Calculated properties

According to DFT-PBEsol, PtNiAl2 (P21, No. 4) (+1.6% isotropic strain within the (010) plane) has a longest distance from Pt to its first shell of neighbours of 2.989 Å and a strain normal to the (010) plane of -1.242 %.
According to DFT-r2SCAN, ordered PtSn0.5Si0.5 (Pmn21, No. 31) (-1% isotropic strain within the (001) plane) has a longest distance from Pt to its first shell of neighbours of 2.989 Å and a strain normal to the (001) plane of 0.984 %.